First-principles data

Formula & Symmetry & Method & Formation energy [eV atom⁻¹] \\
\hline
Dy$_{2}$Ni$_{2}$Sn & Immm, #71 & DFT-r2SCAN & -0.6 \\